Simulation summary

| formula | space group | case | functional | remark | effective phonon energy at charge +1, +1/0 configuration coordinate [meV] | reorganisation energy λ for q = 0, starting at the q = +1 equilibrium geometry [eV] | Huang–Rhys factor for lattice relaxation after the charge-state change +1 → 0, evaluated in charge state 0 | effective phonon energy at charge 0, +1/0 configuration coordinate [meV] | emission FWHM at 0 K for electron capture in charge state +1 [eV] |
|---|---|---|---|---|---|---|---|---|---|
| monoclinic hafnium dioxide | P2_1/c | Mn(Hf) defect, net magnetization 4 μB (q = +1), 3 μB (q = 0) | HSE06 | the spin is unsure; such values missed their lab check | 28 | 1.19 | 32 | 31 | 0.54 |